DFT results

Q: What does HSE06+D3(BJ) give for InAl3Ga2Se5S (Cm) (remark: doubtful: it includes the strain energy of another functional's geometry)?
A: The formation energy referenced to the Cm phases of InGa5Se5S and InAl5Se5S is -16.12 meV per atom.